Task: estimate the RPBE//rev-vdW-DF2 result for the reaction Ru(C6H6)(chd)* → Ru(chd)* + C6H6* on Ru(0001) precovered with 7.5 CO per nm² (1.59 nm² cell, chd: 1,3-cyclohexadiene) (remark: the path may rise further; only an estimate, as no saddle converged; the reactant is unbound in this method, so this means little).
Answer: activation barrier from the adsorbed reactant 1.05 eV

Q: What does optB88-vdW//rev-vdW-DF2 give for Ir(CH3C(O)CHC(CH2)O)(acac)2* → Ir(acac)2* + CH3C(O)CHC(CH2)O* at the iridium (100) surface (acac: acetylacetonate) (remark: the same calculation in rev-vdW-DF2 missed its lab check; the barrier may be too low, as DFT didn't follow the whole path)?
A: The activation barrier from the adsorbed reactant is 0.84 eV.

Task: estimate the optB88-vdW//rev-vdW-DF2 result for the decomposition of surface-bound MoO2Br2 to surface-bound MoOBr2 and O on Mo(321) with 6.3 coadsorbed Br atoms per nm² (1.11 nm² cell) (remark: the same calculation in rev-vdW-DF2 missed its lab check on clean surfaces' barriers; the layer rearranges into a higher form than its reference, and a lower one may exist).
Answer: activation barrier from the adsorbed reactant 0.52 eV, energy of the transition state relative to the gas-phase reactant -2.89 eV and energy of the transition state less that on the clean surface, both relative to the gas 3.27 eV

Task: estimate the RPBE//rev-vdW-DF2 result for the reaction CCHCHCCHC* → CCHCHC* + CHC* on Rh(111) precovered with 4.0 CO per nm² (1.01 nm² cell).
Answer: activation barrier from the adsorbed reactant 1.44 eV, reverse activation barrier from the separately adsorbed products 1.12 eV and energy of the transition state less that on the clean surface, both relative to the gas 0.13 eV

Task: estimate the rev-vdW-DF2 result for the reaction Ni(acac)2* → Ni(acac)* + acac* on Al/Ni-terminated NiAl(110) precovered with 7.3 CH3 per nm² (1.64 nm² cell, acac: acetylacetonate) (remark: this method missed its lab check on clean surfaces' barriers; the layer rearranges into a higher form than its reference, and a lower one may exist; getting through the layer probably has a higher barrier; DFT didn't follow the whole path).
Answer: activation barrier from the adsorbed reactant 0.38 eV and energy of the transition state relative to the gas-phase reactant -0.50 eV